Simulation summary

crystal & symmetry & system & theory & result \\
\hline
FeCu$_4$Ge$_2$S$_7$ & C2 & - & r2SCAN meta-GGA & net magnetization 0.0 Bohr magnetons per atom \\
MoSi$_2$O$_6$ & C2/c & - & r2SCAN+U & ρ$_{calc}$ 3.73 g/cm³; E$_{compound}$ − E$_{competing}$ phases 85 meV atom⁻¹ \\
Bi$_5$Ba$_3$ & Fdd2 & - & Meep, on r2SCAN+rVV10 & contrast for dense lines and spaces on the mask 93.6 %; best focus (BF) difference between two pitches on the photomask 13.3 nm \\
Ga7AlSb8 & F-43m & - & r2SCAN+rVV10 & G 34 GPa; Young's modulus of elasticity 86 GPa \\
TaMgLaSrO$_6$ & Pc & - & HSE06 hybrid DFT & calculated E$_g$^dir 5.89 eV; ρ$_{calc}$ 6.91 g/cm³; E$_{compound}$ − E$_{competing}$ phases -5 meV atom⁻¹ \\
Ni$_2$Lu$_4$C$_5$ & Pmm2 & - & r2SCAN meta-GGA & ρ$_{calc}$ 10.06 g/cm³; E$_{compound}$ − E$_{competing}$ phases -21 meV atom⁻¹; cohesive energy per atom 6.36 eV/atom; DOS at the Fermi level 0.20 per eV per atom \\
HfTe4 & P4/mcc & - & Boltzmann equation in the hybrid HSE06 & proportion of κ$_{lat}$ carried by interband phonon tunnelling at room temperature in HSE06 1.93 %; HSE06 average phonon linewidth-to-frequency ratio at room temperature 1.1 % \\
Ga3Te & R-3m & (10-14) surface & DFT (PBEsol) & surface energy σ 0.3 J/m^2 \\
Sn$_7$Rh$_{12}$Sr$_2$ & P$\bar{6}$ & - & r2SCAN meta-GGA & imaginary part of the interband dielectric function averaged over 800–2500 nm 47.4; mean absorption cross section per unit volume of a small sphere in water at wavelengths from 700 to 1350 nm 4.6 μm² per μm³; mean absorption cross section per unit volume of a small sphere in water at wavelengths from 400 to 700 nm 19.6 μm² per μm³ \\
SnMnCaO$_4$ & Pmc2$_1$ & (010) face & r2SCAN+U & surface energy σ 1.1 J/m^2 \\
Sc2C & P-3m1 & gap: HSE06, wavelength: 193, period: 100, width: 30, height: 150 & r2SCAN, with independent particles & film n at 193 nm 1.88; k$_{film}$(193 nm) 1.51 \\
Sn$_4$In$_2$NiY$_2$ & Cmmm & (130) face, spin polarization neglected & r2SCAN meta-GGA & surface energy σ 0.8 J/m^2 \\